DFT results

We ran MACE-MPA-0+D3(BJ) (machine-learned potential) on GaB3N2P2 [Imm2] (ε_biax = +1.6% in the (010) plane) and found that its energy relative to the unstrained cell is 9.790 meV/atom and its mean in-plane stress, positive in tension is 7.580 GPa.
We ran PET-OMat-S (machine-learned potential) on W (ε_biax = +1% in the (001) plane) and found that its energy relative to the unstrained cell is 5.244 meV/atom and its mean in-plane stress, positive in tension is 5.132 GPa.
When rock-salt TiN [Fm-3m] (+3.6% shear strain between [110] and [001]) is calculated with PET-OMAD-S (machine-learned potential), the energy relative to the unstrained cell is 4.883 meV/atom and the shear stress is 4.607 GPa.
When FeF3 [Pm-3m] (+0.8% biaxial strain in the (001) plane) is calculated with PET-OMat-S (machine-learned potential), the energy relative to the unstrained cell is 1.519 meV/atom and the mean in-plane stress, positive in tension is 2.004 GPa.
We ran MS2 on anduoite (RuAs2) (ε_biax = +2.4% in the (001) plane) and found that its energy relative to the unstrained cell is 24.29 meV/atom and its mean in-plane stress, positive in tension is 9.371 GPa.
When Ta4MnS8 [P6_3/mmc] (+4.5% shear, axes [1-100] and [11-20]) is calculated with MACE-MPA-0 (machine-learned potential) (remark: not the ground state), the energy relative to the unstrained cell is 6.594 meV/atom and the shear stress is 2.580 GPa.
When zircon-type ScPO4 [I41/amd] (+0.75% uniaxial strain along [110]) is calculated with PBEsol, the energy relative to the unstrained cell is 0.093 meV/atom and the uniaxial stress, positive in tension is 0.845 GPa.
We ran PET-OMAD-S (machine-learned potential) on NiSi2 [Fm-3m] (+2% uniaxial strain along [111], other dimensions held) and found that its energy relative to the unstrained cell is 3.246 meV/atom and its uniaxial stress, positive in tension is 4.000 GPa.
We ran MACE-MPA-0 (machine-learned potential) on Ga6P5As [Pmm2] (ε_biax = +1.6% in the (100) plane, all other strains zero) and found that its energy relative to the unstrained cell is 6.306 meV/atom and its mean in-plane stress, positive in tension is 2.871 GPa.
We ran PET-OMat-S (machine-learned potential) on TiFeO4 [C222] (-0.75% uniaxial deformation along [110]) and found that its energy relative to the unstrained cell is 0.263 meV/atom and its uniaxial stress, positive in tension is -0.963 GPa.
When Ir2CoNi5Si8 [Pm] (+4.5% biaxial strain in the (001) plane) is calculated with PET-OMat-S (machine-learned potential), the energy relative to the unstrained cell is 38.64 meV/atom and the mean in-plane stress, positive in tension is 9.822 GPa.
We ran MACE-MPA-0 (machine-learned potential) on ScBa2NbO6 [P4/mmm] (ε_biax = -0.8% in the (001) plane) and found that its energy relative to the unstrained cell is 1.828 meV/atom and its mean in-plane stress, positive in tension is -2.554 GPa.
When In2GaAsSb2 [Imm2] (+2.25% uniaxial deformation along [010]) is calculated with PBE, the energy relative to the unstrained cell is 3.085 meV/atom and the uniaxial stress, positive in tension is 1.391 GPa.
When Ge5Si3 [P3m1] (+1.5% biaxial strain in the (0001) plane, other dimensions held) is calculated with LDA, the energy relative to the unstrained cell is 6.133 meV/atom and the mean in-plane stress, positive in tension is 3.006 GPa.
We ran PBEsol on Pt3Zn3Sn2 [Pmm2] (ε_biax = +2% in the (010) plane) (remark: doubtful) and found that its energy relative to the unstrained cell is 7.058 meV/atom.
We ran GFN1-xTB (tight binding) on InGa2Al2As5 [I-4m2] (ε_biax = +2% in the (001) plane) and found that its energy relative to the unstrained cell is 3.543 meV/atom and its mean in-plane stress, positive in tension is 1.167 GPa.